DFT results

Compound; Space group; Case; Method; Remark; Total spin moment m_s of the cell [μ_B]; Largest local spin magnetic moment μ_spin [μ_B]
monoclinic ordered Sc0.375In0.125Al0.5N; #6; O substituting for N (site 3 of 8), 4.17% O; v2-sregTM; -; 0.902; 0.216
Li2BaAs2; I4/mmm; Mg substituting for Li, 1 in 18; DFT (LDA); doubtful; 0.011; 0.000